Computed values

With r2SCAN, we obtain for the (010) surface of RhPS (Pca21) (ending in S over Rh, from the bulk band edges) an electron affinity (EA) of 4.18 eV.